Calculated properties

- rubidium sulphide (Rb2S) (#62): an independent-particle absorption spectrum (r2SCAN, shifted to HSE06's gap) photovoltaic efficiency limit for an absorber thickness of 50 nm 0.6 %, calculated energy of the absorption threshold above the fundamental gap 0.24 eV
- ZnBa2As2 (#72): an independent-particle absorption spectrum (r2SCAN, shifted to HSE06's gap) photovoltaic efficiency limit for an absorber thickness of 50 nm 13.7 %, calculated energy of the absorption threshold above the fundamental gap 0.22 eV
- chalcopyrite copper aluminum sulfide: an independent-particle absorption spectrum (r2SCAN, shifted to HSE06's gap) photovoltaic efficiency limit for an absorber thickness of 50 nm 0.5 %, calculated energy of the absorption threshold above the fundamental gap 0.18 eV